PBEsol0 predicts that distrontium stannate (space group #138) (+0.5% uniaxial strain along [001]) has an onset energy of strong light absorption (abs. coeff. 10/μm) of 6.135 eV, a reflectivity at 589 nm of 8.392 %, a refractive index at a wavelength of 589 nm of 1.816, a k at 589 nm of 0.000, a refractive index at a wavelength of 193 nm of 2.166 and a k at 193 nm of 0.207.

GGA-PBEsol gives ZnPb2Ge2O7 (space group #113) (at 9 GPa) an onset energy of strong light absorption (abs. coeff. 10/μm) of 3.564 eV, a reflectivity at 589 nm of 16.05 %, a refractive index at a wavelength of 589 nm of 2.337, a k at 589 nm of 0.004, a refractive index at a wavelength of 193 nm of 2.216 and a k at 193 nm of 1.129.

r²SCAN+rVV10 gives cinnabar-type mercuric selenide (+2.4% shear strain between [11-20] and [1-100]) an onset energy of strong light absorption (abs. coeff. 10/μm) of 2.219 eV, a reflectivity at 589 nm of 37.99 %, a refractive index at a wavelength of 589 nm of 4.198, a k at 589 nm of 0.240, a refractive index at a wavelength of 193 nm of 1.085 and a k at 193 nm of 1.715. In experiments on unstrained HgSe (F-43m), the refractive index is 3.46 (at 589 nm).

DD-r²SCANH gives NaLiRaSnSe4 (space group I-4) (-2.4% biaxial strain in the (001) plane, other dimensions held) an onset energy of strong light absorption (abs. coeff. 10/μm) of 4.074 eV, a reflectivity at 589 nm of 15.38 %, a refractive index at a wavelength of 589 nm of 2.291, a k at 589 nm of 0.000, a refractive index at a wavelength of 193 nm of 2.846 and a k at 193 nm of 1.745.

GGA-PBEsol gives TaLu2LaO7 (space group #63) (+1.5% biaxial strain in the (001) plane, other dimensions held) an onset energy of strong light absorption (abs. coeff. 10/μm) of 4.178 eV, a reflectivity at 589 nm of 15.83 %, a refractive index at a wavelength of 589 nm of 2.321, a k at 589 nm of 0.000, a refractive index at a wavelength of 193 nm of 2.229 and a k at 193 nm of 0.963.

MS-PBEl predicts that SnCd3Pb2S6 (space group #156) (on the lattice of Pb2Cd3SnSe6) (remark: doubtful: a control may not isolate what it is meant to, or may not be quite as described) has an onset energy of strong light absorption (abs. coeff. 10/μm) of 1.862 eV, a reflectivity at 589 nm of 36.46 %, a refractive index at a wavelength of 589 nm of 3.882, a k at 589 nm of 0.777, a refractive index at a wavelength of 193 nm of 1.300 and a k at 193 nm of 1.579.

SCAN gives TlCsSe (space group #129) an onset energy of strong light absorption (abs. coeff. 10/μm) of 2.637 eV, a reflectivity at 589 nm of 24.76 %, a refractive index at a wavelength of 589 nm of 2.955, a k at 589 nm of 0.262, a refractive index at a wavelength of 193 nm of 1.212 and a k at 193 nm of 0.795.

rev-vdW-DF2 predicts that AgC4N3 (space group Ima2) has an onset energy of strong light absorption (abs. coeff. 10/μm) of 3.554 eV, a reflectivity at 589 nm of 12.97 %, a refractive index at a wavelength of 589 nm of 2.126, a k at 589 nm of 0.000, a refractive index at a wavelength of 193 nm of 1.674 and a k at 193 nm of 0.446.

GGA-PBEsol gives Li2Ge2S3 (space group #12) an onset energy of strong light absorption (abs. coeff. 10/μm) of 1.754 eV, a reflectivity at 589 nm of 40.13 %, a refractive index at a wavelength of 589 nm of 4.067, a k at 589 nm of 1.223, a refractive index at a wavelength of 193 nm of 1.609 and a k at 193 nm of 1.785.

r²SCAN gives PNbO4 (space group C2/c) an onset energy of strong light absorption (abs. coeff. 10/μm) of 3.145 eV, a reflectivity at 589 nm of 15.75 %, a refractive index at a wavelength of 589 nm of 2.316, a k at 589 nm of 0.000, a refractive index at a wavelength of 193 nm of 2.009 and a k at 193 nm of 1.169.

r²SCAN predicts that VCa2O4 (space group #122) (spins alternating (001) planes) has an onset energy of strong light absorption (abs. coeff. 10/μm) of 4.281 eV, a reflectivity at 589 nm of 11.13 %, a refractive index at a wavelength of 589 nm of 1.997, a k at 589 nm of 0.080, a refractive index at a wavelength of 193 nm of 2.028 and a k at 193 nm of 0.957.

GW (G₀W₀@HSE06) predicts that B8N2AsP3Sb2 (space group #5) has an onset energy of strong light absorption (abs. coeff. 10/μm) of 3.490 eV, a reflectivity at 589 nm of 28.09 %, a refractive index at a wavelength of 589 nm of 3.255, a k at 589 nm of 0.000, a refractive index at a wavelength of 193 nm of 3.035 and a k at 193 nm of 2.883.

r²SCAN gives Pb4CdTe5 (space group I4/mmm) an onset energy of strong light absorption (abs. coeff. 10/μm) of 1.444 eV, a reflectivity at 589 nm of 61.22 %, a refractive index at a wavelength of 589 nm of 5.271, a k at 589 nm of 3.878, a refractive index at a wavelength of 193 nm of 1.334 and a k at 193 nm of 1.398.

HSE06+D3(BJ) predicts that CN6O (space group #62) has an onset energy of strong light absorption (abs. coeff. 10/μm) of 4.962 eV, a reflectivity at 589 nm of 9.351 %, a refractive index at a wavelength of 589 nm of 1.881, a k at 589 nm of 0.000, a refractive index at a wavelength of 193 nm of 0.892 and a k at 193 nm of 0.433.

GGA-PBEsol predicts that Bi2CuFeO6 (space group #146) (remark: not the ground state) has an onset energy of strong light absorption (abs. coeff. 10/μm) of 0.445 eV, a reflectivity at 589 nm of 32.63 %, a refractive index at a wavelength of 589 nm of 2.449, a k at 589 nm of 1.627, a refractive index at a wavelength of 193 nm of 1.901 and a k at 193 nm of 1.984.

r²SCAN0 gives PbHg2S3 (space group Cc) an onset energy of strong light absorption (abs. coeff. 10/μm) of 3.064 eV, a reflectivity at 589 nm of 22.26 %, a refractive index at a wavelength of 589 nm of 2.787, a k at 589 nm of 0.000, a refractive index at a wavelength of 193 nm of 2.387 and a k at 193 nm of 1.953.

GW (G₀W₀@HSE06) gives SiC2N4 (space group #224) (+3.6% biaxial strain in the (111) plane) an onset energy of strong light absorption (abs. coeff. 10/μm) of 7.738 eV, a reflectivity at 589 nm of 4.410 %, a refractive index at a wavelength of 589 nm of 1.532, a k at 589 nm of 0.000, a refractive index at a wavelength of 193 nm of 1.790 and a k at 193 nm of 0.000.

rev-vdW-DF2 predicts that AuS2Cl (space group C2221) (-1% uniaxial strain along [100]) has an onset energy of strong light absorption (abs. coeff. 10/μm) of 1.303 eV, a reflectivity at 589 nm of 48.75 %, a refractive index at a wavelength of 589 nm of 2.755, a k at 589 nm of 2.721, a refractive index at a wavelength of 193 nm of 2.037 and a k at 193 nm of 1.351.

r²SCAN predicts that Ag2ZnSnS4 (space group I-42m) has an onset energy of strong light absorption (abs. coeff. 10/μm) of 2.410 eV, a reflectivity at 589 nm of 21.46 %, a refractive index at a wavelength of 589 nm of 2.661, a k at 589 nm of 0.385, a refractive index at a wavelength of 193 nm of 2.579 and a k at 193 nm of 1.675.

HSE06 predicts that cubic antiperovskite Ca3GeO (space group #221) (at 3 GPa) has an onset energy of strong light absorption (abs. coeff. 10/μm) of 1.446 eV, a reflectivity at 589 nm of 31.82 %, a refractive index at a wavelength of 589 nm of 3.223, a k at 589 nm of 1.037, a refractive index at a wavelength of 193 nm of 0.951 and a k at 193 nm of 1.593.

vdW-DF2 gives Be7MgS5Se3 (space group #156) an onset energy of strong light absorption (abs. coeff. 10/μm) of 4.868 eV, a reflectivity at 589 nm of 17.75 %, a refractive index at a wavelength of 589 nm of 2.456, a k at 589 nm of 0.000, a refractive index at a wavelength of 193 nm of 3.721 and a k at 193 nm of 2.143.

MS2 gives SrCuSeF (space group P4/nmm) an onset energy of strong light absorption (abs. coeff. 10/μm) of 2.830 eV, a reflectivity at 589 nm of 21.74 %, a refractive index at a wavelength of 589 nm of 2.738, a k at 589 nm of 0.143, a refractive index at a wavelength of 193 nm of 2.624 and a k at 193 nm of 1.897.

HSE06 predicts that Ba2BiTaO6 (space group R-3) has an onset energy of strong light absorption (abs. coeff. 10/μm) of 4.236 eV, a reflectivity at 589 nm of 14.94 %, a refractive index at a wavelength of 589 nm of 2.260, a k at 589 nm of 0.000, a refractive index at a wavelength of 193 nm of 2.648 and a k at 193 nm of 1.494.

MVS predicts that chalcopyrite copper gallium selenide (+1.6% biaxial strain in the (110) plane) has an onset energy of strong light absorption (abs. coeff. 10/μm) of 2.300 eV, a reflectivity at 589 nm of 26.77 %, a refractive index at a wavelength of 589 nm of 3.125, a k at 589 nm of 0.229, a refractive index at a wavelength of 193 nm of 2.432 and a k at 193 nm of 1.889. When unstrained CuGaSe2 (chalcopyrite, I-42d) is measured, the refractive index is 2.72.

r²SCAN gives chalcopyrite magnesium silicon arsenide (-4.5% biaxial strain in the (100) plane) an onset energy of strong light absorption (abs. coeff. 10/μm) of 2.589 eV, a reflectivity at 589 nm of 30.98 %, a refractive index at a wavelength of 589 nm of 3.510, a k at 589 nm of 0.013, a refractive index at a wavelength of 193 nm of 1.677 and a k at 193 nm of 2.474.

HSE06 predicts that KSrAs (space group P4/nmm) has an onset energy of strong light absorption (abs. coeff. 10/μm) of 2.527 eV, a reflectivity at 589 nm of 22.63 %, a refractive index at a wavelength of 589 nm of 2.804, a k at 589 nm of 0.164, a refractive index at a wavelength of 193 nm of 1.019 and a k at 193 nm of 1.345.

SCAN predicts that beryllia (space group #136) (+3% biaxial strain in the (100) plane) has an onset energy of strong light absorption (abs. coeff. 10/μm) of 8.451 eV, a reflectivity at 589 nm of 6.393 %, a refractive index at a wavelength of 589 nm of 1.677, a k at 589 nm of 0.000, a refractive index at a wavelength of 193 nm of 1.817 and a k at 193 nm of 0.000. As measured, unstrained BeO (hexagonal, P63mc) has a refractive index of 1.719 (293 K).

revTPSS gives lead zirconium oxide (space group #167) an onset energy of strong light absorption (abs. coeff. 10/μm) of 3.210 eV, a reflectivity at 589 nm of 21.80 %, a refractive index at a wavelength of 589 nm of 2.752, a k at 589 nm of 0.000, a refractive index at a wavelength of 193 nm of 2.483 and a k at 193 nm of 2.058. In experiments on PbZrO3 (Pbam), the refractive index is 2.2 (at 589 nm, greatest principal value).

HSEsol predicts that anorpiment (diarsenic trisulfide) (at 2 GPa) has an onset energy of strong light absorption (abs. coeff. 10/μm) of 3.103 eV, a reflectivity at 589 nm of 24.76 %, a refractive index at a wavelength of 589 nm of 2.981, a k at 589 nm of 0.000, a refractive index at a wavelength of 193 nm of 2.319 and a k at 193 nm of 2.141. Experimentally, As2S3 (amorphous) at ambient pressure has a refractive index of 2.4 (fiber glass).

DD-r²SCANH gives Ca3PSb (space group #59) (on the lattice of Sr3PSb) an onset energy of strong light absorption (abs. coeff. 10/μm) of 2.226 eV, a reflectivity at 589 nm of 32.95 %, a refractive index at a wavelength of 589 nm of 3.686, a k at 589 nm of 0.171, a refractive index at a wavelength of 193 nm of 1.161 and a k at 193 nm of 1.794.

HSE06 gives hafnium dioxide (space group #205) (on the lattice of PtO2) an onset energy of strong light absorption (abs. coeff. 10/μm) of 6.893 eV, a reflectivity at 589 nm of 12.85 %, a refractive index at a wavelength of 589 nm of 2.118, a k at 589 nm of 0.000, a refractive index at a wavelength of 193 nm of 2.704 and a k at 193 nm of 0.000. As measured, unstrained HfO2 (phase not stated) has a refractive index of 1.95 (infrared).

LAK gives AgNaC2N2 (space group #166) an onset energy of strong light absorption (abs. coeff. 10/μm) of 3.014 eV, a reflectivity at 589 nm of 10.30 %, a refractive index at a wavelength of 589 nm of 1.945, a k at 589 nm of 0.000, a refractive index at a wavelength of 193 nm of 1.695 and a k at 193 nm of 0.417.